Simulation summary

Task: estimate the PET-OMat-S (machine-learned potential) result for v_{P}⁰ (site 5 of 5) in Ba₂P₇I (space group P2₁/m) (relative to the pure elements, supercell of 40 atoms).
Answer: formation energy 1.84 eV

Q: What does GGA-PBEsol give for v_{Rb}⁰ (7-fold site) in RbMnO₂ (space group P1̄) (relative to the pure elements, supercell of 24 atoms) (remark: not the ground state)?
A: The formation energy is 1.66 eV.